When the (010) surface of ZnMoO4 (P2/c) is calculated with DFT-r2SCAN, the surface energy is 0.40 J/m2.
When Bi2TeS5 (P21/m) (scheme: MBD-FI, parts: layers) is calculated with HSE06+MBD-FI (on r²SCAN+rVV10's structures), the exfoliation energy in HSE06+MBD-FI is 24.6 meV/Å².
We ran r²SCANh on Zn16Mg15CaS32 (I-4m2, tetragonal) and found that its calculated band gap is 3.83 eV.
We ran DFT-r2SCAN on SnIn14MgO24 (P-1, triclinic) and found that its density is 6.85 g/cm³, its energy above competing phases is 10 meV/atom and its cohesive energy is 4.55 eV/atom.
We ran r²SCAN+rVV10 on BiIn4Se3 (I4/mmm) and found that its energy of formation is -0.43 eV/atom.
We ran DFT-r2SCAN on Dy2InTe (P4/mmm) (no spin) and found that its volume is 29.5 Å³/atom.
We ran DFT-r2SCAN on Pt31PdS32 (Immm, orthorhombic) and found that its net moment is 0.00 μB/atom.
When VSbO4 (010) (Pbcn, orthorhombic) is calculated with r²SCAN+rVV10 (remark: about 0.8 eV less on a face of like energy; the crystal distorts in a learned potential), the semilocal electron affinity is 5.27 eV and the semilocal ionisation energy is 7.59 eV.
When Ni4Fe (121) (I4/m, tetragonal) is calculated with RPBE, the adsorption energy of O by RPBE is 0.047 eV.
When Rb3TaO8 (I-42m, tetragonal) is calculated with r²SCAN (on a learned potential's structures, which DFT didn't relax again where its forces were small, with any size correction from that potential's own relaxations) (remark: here with no correction for the supercell's size), the migration barrier for interstitial H in all three directions is 0.737 eV.
We ran r²SCAN+rVV10 on CuCd2InS4 (I-42m) and found that its energy of formation is -0.70 eV/atom.
When Al3Fe3Mn2 (Cm, monoclinic) is calculated with DFT-r2SCAN, the bulk modulus is 117 GPa.
When Ru2B3 (10-11) (P6_3/mmc, hexagonal) is calculated with DFT (LDA), the surface energy is 3.31 J/m2.
When β-V2Mg2O7 is calculated with derived from HSE06, and from the study of self-trapping (r²SCAN, with the carrier's self-interaction removed), with any spin-orbit correction, the calculated band gap, with any spin-orbit shift, less the depth of the self-trapped hole's level is 2.42 eV.
We ran DFT-r2SCAN on Ga8Cu7KO16 (120) (C2/m, monoclinic) and found that its ionization energy is 4.35 eV.
When Al2ErGe2 (P-3m1, trigonal) is calculated with DFT-r2SCAN, the density is 6.00 g/cm³, the energy above competing phases is -12 meV/atom and the states at Fermi level is 0.27 per eV per atom. Experimentally, it has a density of 6.032 g/cm³ (Al2CaSi2 type, X-ray density, powder XRD Rietveld).